Computed values

compound	space group	case	functional	remark	result
Ni3Pt4Si	I4/mmm	-	r2SCAN + SOC	-	orbital moments (spins along c, Pt) 0.050 μB; orbital moments (spins along c, Si) -0.005 μB; orbital moments (spins along [110], Pt) 0.049 μB; orbital moments (spins along [110], Si) -0.006 μB
Ge3NdV	P63/mmc	-	r2SCAN	-	Curie Weiss temperature without 4f moments -339 K; slowest magnon speed 110 km/s
Na6CuF12	R-3	-	r2SCAN	-	net moment 0.3 μB/atom
AgMnS2	P63/mmc	-	r2SCAN + SOC	-	orbital moments (spins along c, Mn) 0.006 μB; orbital moments (spins along a, Mn) 0.000 μB
Ag3F12Li4Rb	Im-3	-	HSE06	-	computed band gap 0.1 eV
VRh4Ge2	R-3m	-	r2SCAN + SOC	-	orbital moments (spins along [0.50 1 −0.26], V) 0.000 μB; orbital moments (spins along a, V) -0.012 μB
MoNi5	P-62m	-	r2SCAN + SOC	-	magnetic anisotropy constant -0.26 MJ/m³; magnetic anisotropy energy -0.036 meV per magnetic atom
monolayer Bi2Te2Se stacked on monolayer WS2	-	-	r2SCAN+rVV10 with HSE06 band edges	-	electron barrier from the lower sheet into the upper -1.296 eV
MgNa2O12Si5	P2/c	Tb_Na defect, Wyckoff position 2f (0.5, 0.46, 0.25), growth conditions most favorable for the defect	r2SCAN with HSE06 band edges	further charges may be stable	formation energy with Fermi level in mid gap 0.16 eV
PtCr2Te6	P-31m	-	r2SCAN + SOC	-	orbital moments (spins along c, Pt) 0.011 μB; orbital moments (spins along c, Cr) 0.008 μB; orbital moments (spins along c, Te) 0.016 μB; orbital moments (spins along [1 −1 0], Pt) 0.003 μB; orbital moments (spins along [1 −1 0], Cr) 0.001 μB; orbital moments (spins along [1 −1 0], Te) 0.015 μB
AuTaTi	P4/nmm	197Au Mössbauer parameters	r2SCAN	-	quadrupole splitting (Au) -1.93 mm/s; field gradient Vzz (Au) -18.1 ×10²¹ V/m²; field gradient's asymmetry (Au) 0.00
Cmcm Y3Ge4(001) on P-62m CaAgAs(10-10)	-	-	r2SCAN+rVV10 with HSE06 band edges	this method failed a lab check: a barrier's change between two metals on one substrate	electron barrier 0.06 eV; hole barrier 0.00 eV
Au2F8Zn	C2/m	197Au Mössbauer parameters	r2SCAN+rVV10	-	quadrupole splitting (Au) -3.30 mm/s; field gradient Vzz (Au) -31.1 ×10²¹ V/m²; field gradient's asymmetry (Au) 0.04
PrTiGe	P4/nmm	-	r2SCAN	-	quadrupole coupling size (Ge) 15.5 MHz; highest NQR line (Ge) 2.58 MHz
Ni5Sb2	C2/m	-	r2SCAN	-	width of hyperbolic range 0.00 eV
CrNi6Ga	P4/mmm	-	r2SCAN + SOC	-	orbital moments (spins along c, Cr) -0.002 μB; orbital moments (spins along a, Cr) 0.002 μB
AuK5P2	P63/mmc	-	HSE06 + SOC	-	undoped conductivity over relaxation time (c, 900 K) 0.011 ×10¹⁸ per Ω m s
Br5CK2OOs	Pnma	-	r2SCAN+rVV10	-	quadrupole coupling size (O) 0.278 MHz; highest NQR line (O) 0.078 MHz
Sc3Au2Ga3	P-62m	-	r2SCAN	-	quadrupole coupling size (Au) 137 MHz; highest NQR line (Au) 68.3 MHz
Ga4Ir2NiSr	R-3m	193Ir Mössbauer parameters	r2SCAN	-	quadrupole splitting (Ir) 0.28 mm/s; field gradient Vzz (Ir) 1.84 ×10²¹ V/m²; field gradient's asymmetry (Ir) 0.00
1L-BiOCl supported on Zn(10-10)	-	-	r2SCAN+rVV10 with HSE06 band edges	this method failed a lab check: a barrier's change between two contacts, against spectra	electron barrier -0.331 eV
Br3LiPu	P21/m	-	r2SCAN+rVV10 shifted to the HSE06 gap	-	refractive index at 589 nm 1.49
MnNiPtRh	Pmmm	-	r2SCAN	-	field gradient Vzz (Pt) 5.90 ×10²¹ V/m²; field gradient's asymmetry (Pt) 0.35
Al2Ga5Mg2	P-1	-	r2SCAN	-	elastic constant (C15) 1.0 GPa; elastic constant (C16) 0.4 GPa